Calculated properties

formula & symmetry & functional & bulk modulus [GPa] \\
\hline
KScTi2O6 & C2/c, #15 & DFT (PBEsol) & 63 \\
ScAuAg & P4/mmm, #123 & DFT (PBEsol) & 122 \\
Y2CuAs2 & P63/mmc & PET-MAD-S 1.6 (machine-learned potential) & 82 \\
Pd4AgAu2 & C2/c & EAM (force field) & 171 \\